Calculated properties

crystal, symmetry, case, theory, remark, maximum zone-center phonon frequency (no LO-TO splitting) [cm-1]
RbZn4As3, "P4/mmm, #123", "(001) biaxial strain, ε∥ = +1%, ε⊥ = 0", PBEsol, without LO-TO splitting, 222